Calculated properties

According to r2SCAN+rVV10, the (001) surface of CsRbSc2O4 (P4/nmm) has a surface energy γ of 0.21 J/m2. According to RPA, on RPBE's structures, the (001) surface of Zr5Ir3Au7 (Cm) (sites: 2) has a RPA adsorption energy of CO of -1.68 eV. According to r2SCAN+rVV10, Mo4PoTe7 (P-3m1) has a cell volume per atom of 26.1 A^3/atom. According to r2SCAN+U, Tl2Cr3O12 (Pbcn) has a B_0 of 38 GPa.